First-principles data

With OFR2, we obtain for MgPd5Al4 (space group P4/mmm) a calculated energy gap of 0.00 eV.
With rVV10, we obtain for TaCoTe5 (space group Cmcm) an average volume per atom of 27.2 Å3/atom.
With HSE06 hybrid DFT, we obtain for CoNi7B4 (space group Cmm2) a net magnetic moment μ of 0.29 μB per atom.
Calculations on FeIr3 (space group I4/mmm) with GGA-PBEsol yield a near-Fermi-level density of states (DOS, window half-width ≈ 0.2 eV) of 1.089 states/eV per atom, a ⟨v_F⟩ of 3.855 10⁵ m/s, a spin polarisation near the Fermi level of 6.65 %, a modulus of rigidity (Hill average) of 188.1 GPa, a polycrystalline Young's modulus (Hill) of 465.8 GPa and a stiffness matrix element C11 of 460.9 GPa.
With PET-OMat-S (machine-learned potential), we obtain for Zn6S3Se2Te (space group R3m) (+1.5% shear strain between [0001] and [1-100]) an E_strain of 0.381 meV atom⁻¹ and a σ_shear of 0.358 GPa.
Calculations on rhombohedral Lu6MoO12 (space group R-3) with DFT-LDA (remark: doubtful) yield an electron band mass of 2.37 m0.
Calculations on KTlO (space group C2/m) (uniaxially strained by -2.4% along [010]) with WC yield an electron band mass of 0.38 m0.
Calculations on Cu3IrZn8 (space group Pm-3m) with HSE06 hybrid DFT yield an average volume per atom of 16.6 Å3/atom.
Calculations on CsNa2As (space group R-3m) with MACE-MPA-0 (machine-learned potential) yield a modulus of rigidity (Hill average) of 9.15 GPa, a polycrystalline Young's modulus (Hill) of 21.42 GPa, a relative energy vs. the Pmmn polymorph of 21.09 meV atom⁻¹, a Poisson's ratio from the Hill-averaged bulk and shear moduli of 0.171, a polycrystalline P-wave velocity of 2.787 km s⁻¹ and a transverse wave speed c_T in a polycrystalline solid of 1.756 km s⁻¹.
Calculations on CuAlSiTe4 (space group I-4) (-1% biaxial strain in the (001) plane) with GGA-PBEsol yield an E_strain of 0.711 meV atom⁻¹ and an average in-plane stress (σ_xx + σ_yy)/2 (tensile > 0) of -0.413 GPa.
With LAK, we obtain for Pd7Al (space group I4/mmm) a near-Fermi-level density of states (DOS, window half-width ≈ 0.2 eV) of 1.004 states/eV per atom.
Calculations on W2ReSSe5 (space group Cm) (ε_biax = +3% in the (001) plane, all other strains zero) with r2SCAN+rVV10 yield a calculated energy gap of 0.00 eV.
With HSE06 hybrid DFT, we obtain for BaSn2Te3 (space group P-3m1) (+2.4% uniaxial strain along [0001]) a calculated minimum direct energy gap of 1.008 eV, an E_strain of 2.658 meV atom⁻¹ and a uniaxial stress σ (positive in tension) of 1.020 GPa.
Calculations on PtPd4Cu3 (space group Pmmm) (at the lattice parameters of PtAu4Cu3) with HSE06 hybrid DFT yield a calculated energy gap of 0.00 eV.
Calculations on IrRh2Fe3Pt2 (space group Fmmm) (at the lattice parameters of IrRh2Fe3Co2) with DFT-LDA yield a near-Fermi-level density of states (DOS, window half-width ≈ 0.2 eV) of 1.239 states/eV per atom, a spin polarisation near the Fermi level of 3.74 % and a maximum atom-resolved spin moment of 2.457 μ_B.
With PET-OMat-S+D3(BJ) (machine-learned potential), we obtain for Sn4SO7 (space group R3) (+1.5% shear, axes [0001] and [1-100]) an E_strain of 0.679 meV atom⁻¹ and a σ_shear of 1.182 GPa.